Formula, Symmetry, System, Method, Calculated band gap [eV]
BiPtBaO₆, No. 149, +1% uniaxial strain along [11-20], AM05, 0.00
Sr4ZnCuO6, C2/m, -, r2SCAN, 1.12